Simulation summary

Compound & Space group & Case & Functional & Calculated direct band gap [eV] \\
\hline
(11$\bar{2}$0)-oriented Li$_2$NbBiO$_6$ surface & R$\bar{3}$ & 5.2 Å film & HSE06@PBE & 2.729 \\
(11$\bar{2}$0)-oriented AlBN$_2$ surface & P3m1 & 5.7 Å film & PBE & 2.318 \\